DFT results

freestanding HfO2 membrane with (001) faces and 2 cation layers, derived from the polar oIII polymorph (Pca2_1), polar axis ∥ c, 2 (O → 2 F)/26 Å² on each face, +/− faces defined by as-cut P by r²SCAN on r²SCAN+rVV10 geometries (remark: not checked against measurements) -> energy of the crystal that it was cut from relative to the bulk monoclinic (P21/c) phase 61.7 meV per cation
freestanding ZrO2 membrane with (011) faces and 5 cation layers, derived from the polar oIII polymorph (Pca2_1), polar axis along c, clean surfaces by one-shot HSE06 on r²SCAN+rVV10 orbitals and geometries (remark: not checked against measurements) -> energy of the crystal that it was cut from relative to the bulk monoclinic (P21/c) phase 62.4 meV per cation
a free-standing (001) film of 6 cation layers cut from polar orthorhombic (Pca21) Hf0.5Zr0.5O2, polar axis c, Hf and Zr in alternate planes, with 1 × (O replaced by 2 F) on each face per 26 Å² cell, faces named by its polarization as cut by one-shot HSE06 on r²SCAN+rVV10 orbitals and geometries (remark: not checked against measurements) -> energy of the crystal that it was cut from relative to the bulk monoclinic (P21/c) phase 66.7 meV per cation